Simulation summary

r²SCAN predicts that ZnMg₃Ge₄O₁₂ (C2) has a mean bond length at the Mg site for 6-fold coordination of 2.099 angstrom and a mean bond length at the Zn site for 6-fold coordination of 2.103 angstrom.
r²SCAN gives Mg₂Ca₄SSe₅ (C2/m) a mean bond length at the Mg site for 6-fold coordination of 2.815 angstrom and a mean bond length at the Ca site for 6-fold coordination of 2.911 angstrom.